Computed values

wurtzite ZnO with Ca on 8.33% of the cation sites, stress-free, one quasi-random Zn44Ca4O48 cell / r2SCAN (remark: not checked against measurements) / unit-cell dimension a 3.281 Å / lattice constant c 5.224 Å
surface reaction CHNC(CH3)NC* + O* ⟶ CNC(CH3)NC* + OH* on the Rh(111) slab / RPBE//rev-vdW-DF2 / energy barrier measured from the isolated adsorbed reactants 1.54 eV